## BrClO2Y2 (space group Pmma)
DFT (PBE) results
net spin moment: 0.00 Bohr magnetons per atom

## B2PdS4 (space group C2/m)
r2SCAN+rVV10 results
net spin moment: 0.00 Bohr magnetons per atom

## BaNi2F7 (space group R-3m)
r2SCAN+U results
remark: the magnetic order is undecided
net spin moment: 0.30 Bohr magnetons per atom

## O3SmTi (space group Pnma)
DFT (r2SCAN) results
remark: 4f moments left out; the magnetic order is undecided
net spin moment: 0.20 Bohr magnetons per atom

## IrRhSn2Ta2 (space group Pmma)
DFT (r2SCAN) results
net spin moment: 0.00 Bohr magnetons per atom

## MoO2Cl2·H2O (space group Pmn2_1)
r2SCAN+rVV10 results
net spin moment: 0.00 Bohr magnetons per atom

## COsZr3 (space group P4/mmm)
DFT (r2SCAN) results
net spin moment: 0.00 Bohr magnetons per atom

## LaNi2Si (space group R-3m)
DFT (PBE) results
net spin moment: 0.00 Bohr magnetons per atom